Computed values

When a Zn atom (bonded to 4 O; 3.18 Å from the defect) at an O vacancy (charge 0; the missing O was bonded to 1 Ga and 2 Zn; nearest metals Ga at 1.5 Å, Zn at 1.5 Å, Zn at 1.8 Å, Ga at 3.1 Å and Zn at 3.2 Å) in amorphous Ga-Zn-O with Ga:Zn = 1:5 is calculated with HSE06 on r2SCAN geometries (remark: such values missed their lab check; a learned potential made the glass), the quadrupole coupling C_Q of ⁶⁷Zn is 42.1 MHz.
When a Zn atom (with a share of the trapped electrons; neighbours O at 1.92 and 1.98 Å; nearest metal Zn at 2.40 Å; 2.07 Å from the defect) at an O vacancy holding one H (charge -1; as H on metal; the missing O was bonded to 1 In and 3 Zn; nearest metals Zn at 1.9 Å, Zn at 2.1 Å, In at 2.3 Å, Zn at 2.4 Å and Zn at 2.8 Å) in amorphous In-Zn oxide (In:Zn = 1:2) is calculated with LAK on r2SCAN geometries (remark: such values missed their lab check; a learned potential made the glass; it may ionize in a larger cell; metals trap two of the electrons, and in HSE06 such forms are almost never as stable as charge +1), the quadrupole coupling C_Q of ⁶⁷Zn is 46.0 MHz and the field-gradient asymmetry η is 0.31.
We ran DFT-r2SCAN on a Zn atom (bonded to 4 O; 2.49 Å from the defect) (the higher in coupling of 2 such) at interstitial H (charge +1; as a hydroxyl; nearest metals Zn at 2.4 Å, Zn at 2.5 Å, Zn at 2.5 Å, Ga at 3.0 Å and Zn at 3.0 Å) in amorphous Ga-Zn-O with Ga:Zn = 1:1 (remark: such values missed their lab check; a learned potential made the glass) and found that its quadrupole coupling C_Q of ⁶⁷Zn is 11.3 MHz and its field-gradient asymmetry η is 0.82.
When a Zn atom (bonded to 4 O and 1 H; to 4 O without the defect; 1.82 Å from the defect) at an O vacancy holding one H (charge -1; as H on metal; the missing O was bonded to 4 Zn; nearest metals Zn at 1.8 Å, Zn at 1.8 Å, Zn at 2.0 Å, Zn at 2.2 Å and Ga at 3.1 Å) in amorphous Ga-Zn-O with Ga:Zn = 1:2 is calculated with HSE06 on r2SCAN geometries (remark: such values missed their lab check; a learned potential made the glass; it may ionize in a larger cell; metals trap two of the electrons, and in HSE06 such forms are almost never as stable as charge +1), the quadrupole coupling C_Q of ⁶⁷Zn is -13.3 MHz.
When a Zn atom (bonded to 5 O; 3.83 Å from the defect) at an O vacancy (charge +2; the missing O was bonded to 4 Zn; nearest metals Zn at 2.1 Å, Zn at 2.4 Å, Zn at 2.5 Å, Zn at 3.1 Å and Zn at 3.2 Å) in amorphous In-Zn-O with In:Zn = 1:5 is calculated with DFT-r2SCAN (remark: such values missed their lab check; a learned potential made the glass; includes a lasting rearrangement of the glass), the quadrupole coupling C_Q of ⁶⁷Zn is 16.4 MHz and the field-gradient asymmetry η is 0.69.